Task: estimate the r2SCAN+D3(BJ) result for AlPd₃ (Pm3̄m).
Answer: ΔEf -0.6 eV atom⁻¹

Task: estimate the LDA result for Mg6Ir2Cu (P-3m1).
Answer: ΔEf -0.2 eV atom⁻¹

Task: estimate the LDA result for YRhZn (Cmcm) (remark: doubtful: it includes the strain energy of another functional's geometry).
Answer: ΔEf -0.7 eV atom⁻¹

Task: estimate the r2SCAN result for Hf₂PdCu₂ (I4/mmm).
Answer: ΔEf -0.3 eV atom⁻¹

Task: estimate the PBEsol result for Ga₄AlP₅ (Imm2).
Answer: ΔEf -0.4 eV atom⁻¹

Task: estimate the r2SCAN result for ZnPt₂Si₂ (C2/m).
Answer: ΔEf -0.5 eV atom⁻¹

Q: What does LDA give for HgCd₂SSe₂ (P3m1)?
A: The ΔEf is -0.5 eV atom⁻¹.

Task: estimate the rSCAN result for Sc₂AuAl₃ (R3̄m) (remark: doubtful: it includes the strain energy of another functional's geometry).
Answer: ΔEf -0.7 eV atom⁻¹

Task: estimate the PBEsol result for Pt₅InP (P4/mmm).
Answer: ΔEf -0.5 eV atom⁻¹

Task: estimate the PBEsol result for PbCd₅Se₆ (C2/m).
Answer: ΔEf -0.5 eV atom⁻¹

Task: estimate the PET-OMAD-S (machine-learned potential) result for AuInTeSe (P1).
Answer: ΔEf -0.2 eV atom⁻¹

Task: estimate the HSE06 result for Sr2ScAlO6 (Fm-3m) (remark: doubtful: it includes the strain energy of another functional's geometry).
Answer: ΔEf -2.7 eV atom⁻¹

Task: estimate the r2SCAN result for PdAuCuZn (Pmmm).
Answer: ΔEf -0.3 eV atom⁻¹

Task: estimate the HSE06 result for MoSiSb (P4/nmm) (remark: doubtful: it includes the strain energy of another functional's geometry).
Answer: ΔEf -0.1 eV atom⁻¹

Task: estimate the TM result for TaVPt6 (Cmmm).
Answer: ΔEf -0.6 eV atom⁻¹

Q: What does PBEsol give for pentalithium aluminate (Li₅AlO₄) (P2/m)?
A: The ΔEf is -2.2 eV atom⁻¹.